Computed values

Calculations on the reaction CH₃C(O)CHC(CH₂)O* + O* → CH₂C(O)CHC(CH₂)O* + OH* on the Mo(321) surface with r2SCAN+rVV10//rev-vdW-DF2 (remark: not checked against measurements) yield a ΔEr (each adsorbed species calculated separately) of 0.40 eV.
Calculations on the second intermediate in the aqueous oxidation of the Si-Sn bond of Si(OH)3-SnH3 (a cluster model of SiGeSn) by peracetic acid (3 further explicit waters, etchant at 1 mol/L, multistep oxidation; at this point: with the bond broken and a new group on the center) with B3LYP-D4/C-PCM yield an interatomic distance r(Si-Sn) for the bond to the departing group of 4.945 Å.
With CCSD(T)//ωB97X-D3(BJ), we obtain for the reaction RhOBr(g) + e⁻ → RhBr⁻(g) + O(g) (remark: not checked against measurements; some of this molecule's thresholds have a large triples correction; spin-contaminated) a minimum energy thermochemically required for the reaction at 0 K of 2.27 eV.
Calculations on a Pca2_1 Hf₀.₅Zr₀.₅O₂ (011) slab in vacuum (8 cation layers) (polar axis c, Hf and Zr in alternate planes, with 1 × (O replaced by NH) on each face per 37 Å² cell, faces named by its polarization as cut) with PBEsol on r2SCAN+rVV10 geometries (remark: not checked against measurements; the film left that phase as it relaxed, and what it became depends on the search; rough, as the bare film leaves this phase) yield a total-energy change per substitution of NH for O on the bare film, with uptake of NH₃ and release of H₂O (negative when energetically favoured) of 1.119 eV.
With ωB97M-V/SMD//B3LYP-D4, we obtain for the reaction HF + [In(OH)₃(NH₂)]⁻ → NH₃ + [InF(OH)₃]⁻ in aqueous solution (pure water as a continuum only, non-dissociated solutes at 1 mol/L) (remark: checked against only a few measurements; the continuum hydrates HF too weakly; continuum solvation is poor at so high a charge) a ΔrG(25 °C) of -96.4 kJ mol⁻¹ and a ΔE_elec of reaction of -98.2 kJ mol⁻¹.
With RPBE-D3//r2SCAN+rVV10, we obtain for BuOH adsorbed on Si0.5Ge0.5(100)-(2×1), with one H on each dimer atom (adsorbed as the whole molecule, 0.82 per square nanometre) (remark: not checked against measurements; one random arrangement of the alloy) an energy of adsorption, negative when adsorption is favorable of -0.38 eV.
Calculations on I transfer from adsorbed Al(CH₃CH(CH₂)CH₃)I to the Al-terminated γ-TiAl(110) surface leaving adsorbed Al(CH₃CH(CH₂)CH₃) with optB88-vdW//rev-vdW-DF2 (remark: this method puts whole depositions too far uphill) yield a ΔEr (each adsorbed species calculated separately) of 0.02 eV.
Calculations on the gas-phase dissociative ionization e⁻ + ScCl3(PH3) → ScCl3⁺ + PH3 + 2 e⁻ with r2SCAN-D4//ωB97X-D3(BJ) (remark: not checked against measurements) yield a minimum energy thermochemically required for the reaction at 0 K of 11.56 eV.
Calculations on polar orthorhombic (Pca21) ZrO2 with Ni on 3.12% of the cation sites and compensating vacancies on 1.56% of the O sites (stress-free, one quasi-random Zr31NiO63 cell, uniform polarization reversal through the tetragonal structure) with r²SCAN (remark: not checked against measurements; probably an upper bound) yield an energy barrier to polarisation reversal, ΔEb of 38.2 meV per formula unit.
With harmonic transition-state theory on RPBE//rev-vdW-DF2, we obtain for CCHCH₂CCCH₂CHC* → CCHCH₂CCCHCHC* + H* on Rh(211) a log10 of the rate constant of the forward reaction in s⁻¹ at 200 °C of 8.4, a log10 of the rate constant of the forward reaction in s⁻¹ at 300 °C of 9.3, a log10 of the rate constant of the forward reaction in s⁻¹ at 400 °C of 9.9 and a log10 of the reverse reaction rate per site in s⁻¹ at unit coverages and 300 °C of 3.7.
Calculations on the gas-phase ion-pair formation e⁻ + Te(iPr)Cl → TeCl⁻ + iPr⁺ + e⁻ with ωB97M-V//ωB97X-D3(BJ) (remark: not checked against measurements) yield a minimum energy thermochemically required for the reaction at 0 K of 7.02 eV.
Calculations on a polar Pca2_1 ZrO₂(001) slab between the (110) faces of two tungsten electrodes shorted together (8-cation-plane slab, tungsten in the bcc structure strained in plane to fit the ferroelectric, abrupt interfaces, no domain walls, polarization taken relative to the cubic CaF2-type phase) with PBEsol with a finer k-mesh on r2SCAN+rVV10 geometries (remark: the same calculation in HSE06 missed its lab check) yield an electron injection barrier at the electrode from which the polarization points away of 1.39 eV, a φBn at the interface where P points from the film into the electrode of 1.52 eV, a φBp at the interface where P points from the electrode into the film of 2.46 eV and a hole barrier height for polarization directed toward the interface of 2.33 eV.
Calculations on an O atom (bonded to 1 In, 1 Ga and 1 Zn; 2.57 Å from the defect) at an O vacancy holding one H (charge -1; as H on metal; the missing O was bonded to 2 In and 2 Zn; nearest metals Zn at 1.7 Å, Zn at 1.9 Å, In at 2.7 Å, In at 2.7 Å and Ga at 3.2 Å) in amorphous InGaZnO₄ quenched at 270 K/ps with HSE06 on r2SCAN geometries (remark: such values missed their lab check; a learned potential made the glass; metals trap two of the electrons, and in HSE06 such forms are almost never as stable as charge +1; includes a lasting rearrangement of the glass) yield a ¹⁷O C_Q of -3.42 MHz.
With GGA-PBEsol, we obtain for the band of the antisymmetric C-H stretch of CH3 bonded to C (2 modes per cell) at the reacting site after the step O-H* + ZnEt2 → O-ZnEt* + C2H6 on hydroxylated monoclinic HfO₂(1̄11) with terminal and bridging OH densities of 2.3 and 2.3 nm⁻² respectively (simulation cell of 1.3 nm²) (remark: not checked against measurements; the product may have lower forms) a per-cell infrared absorption intensity for light polarized normal to the surface of 30 km/mol.
Calculations on C on Al's site next to a vacancy of O in α-Al2O3 in R-3c (charge +1, C1 symmetry, local vibrational mode: the 2nd highest of 2, mainly a stretch of O-C) with r²SCAN (remark: its lab check passed, but had no case like this) yield a ¹²C→¹³C isotope shift of the harmonic frequency for the defect's C atom of -25.7 cm⁻¹ and a Δω_harm (¹⁶O → ¹⁸O at an O site 1.35 Å from the defect C) of -14.1 cm⁻¹.
Calculations on perovskite SrTiO3 with 2 Y for Sr and 1 Sr vacancy in 8 formula units (lowest arrangement found, stress-free, space group Pmm2) with r2SCAN+rVV10 (remark: not checked against measurements) yield a maximum displacement of oxygen atoms from their ideal sites of 0.46 Å.
Calculations on ZB Al₀.₆₇Sc₀.₃₃N:Be (Be on 6.25% of cation sites, compensating V_N on 2.08% of N sites) (unstressed, disorder represented by a single Al₂₉Sc₁₆Be₃N₄₇ quasirandom cell) with r2SCAN+rVV10 (remark: not checked against measurements) yield a relative energy (wurtzite phase = 0) of 112.1 meV per formula unit.
Calculations on the gas-phase dissociative electron attachment e⁻ + SbCl3(NH3) → SbCl2(NH3)⁻ (as loosely held pieces) + Cl with ωB97M-V//ωB97X-D3(BJ) (remark: not checked against measurements; a ground state's spin is unsure) yield a minimum energy thermochemically required for the reaction at 0 K of 1.59 eV.
With r²SCAN, we obtain for an O atom (bonded to 1 In and 2 Ga; 2.53 Å from the defect) at interstitial H (charge +1; as a hydroxyl; nearest metals Ga at 2.5 Å, Ga at 2.5 Å, Ga at 2.7 Å, Ga at 2.7 Å and Ga at 2.8 Å) in amorphous In-Ga-Zn-O (In:Ga:Zn = 1:4:1) (remark: not checked against measurements; a learned potential made the glass; without the cell's charged background, about 0.2 eV higher per unit of positive charge; with the core hole its sign may differ) an initial-state chemical shift of the O 1s binding energy from its mean in the defect-free film of 0.01 eV and an initial-state chemical shift of the O 1s XPS binding energy from the same atom's defect-free value of 0.29 eV.
With r²SCAN, we obtain for an O atom (bonded to 3 In; 3.49 Å from the defect) at an O vacancy (charge +2; the missing O was bonded to 2 In, 1 Ga and 1 Zn; nearest metals Zn at 2.5 Å, In at 2.8 Å, Ga at 2.8 Å, In at 3.3 Å and In at 3.5 Å) in amorphous In-Ga-Zn oxide (In:Ga:Zn = 3:2:1) (remark: not checked against measurements; a learned potential made the glass; includes a lasting rearrangement of the glass; without the cell's charged background, about 0.2 eV higher per unit of positive charge; with the core hole its sign may differ) an initial-state chemical shift of the O 1s binding energy from its mean in the defect-free film of -0.19 eV and an initial-state chemical shift of the O 1s XPS binding energy from the same atom's defect-free value of 0.10 eV.
With a collision-limit estimate on CCSD(T)//PBE0-D3(BJ), we obtain for the gas-phase reaction Ru(dmbd)(CO)3 → Ru(dmbd)(CO)2 + CO (dmbd: 2,3-dimethylbutadiene) (remark: not checked against measurements) a log10 of an upper bound on the high-pressure rate constant in s⁻¹ at 200 °C of 0.2, a log10 of an upper bound on the high-pressure rate constant in s⁻¹ at 300 °C of 3.4 and a log10 of an upper bound on the high-pressure rate constant in s⁻¹ at 400 °C of 5.7.
Calculations on the gas-phase dissociative ionization e⁻ + CHFBrI → CFBrI + H⁺ + 2 e⁻ with r2SCAN-D4//ωB97X-D3(BJ) yield a minimum energy thermochemically required for the reaction at 0 K of 17.41 eV.
With transition-state theory on r2SCAN+rVV10, we obtain for the reaction O-H* + Hf(NMe2)4 → O-Hf(NMe2)3* + HNMe2 (Hf(NMe2)4 = tetrakis(dimethylamido)hafnium) on methylated a-SiO₂ representing SiOCH, with surface densities of 2.8 nm⁻² for Si-CH₃ and 1.4 nm⁻² for OH (1.45 nm² supercell, gas pressure 10 Pa) (remark: this method missed its lab check on sticking probabilities; an upper limit; no saddle was found; one patch of a glass that a learned potential made; the slab may have a lower form) a base-10 logarithm of the per-site net rate in s⁻¹ at 150 °C, assuming no competing reactions of 4.1, a base-10 logarithm of the per-site net rate in s⁻¹ at 250 °C, assuming no competing reactions of 4.1, a base-10 logarithm of the per-site net rate in s⁻¹ at 350 °C, assuming no competing reactions of 4.0 and a base-10 logarithm of the per-site net rate in s⁻¹ at 450 °C, assuming no competing reactions of 4.0.
Calculations on brittle cleavage parallel to the (101̄0) crystallographic plane of zinc metal in #194 with r²SCAN (remark: this method missed its lab check; may depend on the slab's thickness; leaves out plastic flow and lattice trapping) yield a mode I critical stress intensity factor from the Griffith criterion, minimized over crack-front directions of 0.476 MPa m^0.5 and a mode I critical stress intensity factor from the Griffith criterion, maximized over crack-front directions of 0.585 MPa m^0.5.